Calculated properties

r²SCAN with semicore states gives an In atom (bonded to 5 O at 2.00 to 2.25 Å) in a-InGaZnO4 (low density, 4.75 g/cc) (quenched structure 5, no defects) (remark: such values missed their lab check, which had only other elements; a learned potential made the glass; the sign means little, as η is near 1) a QCC C_Q for In-115 of -225 MHz.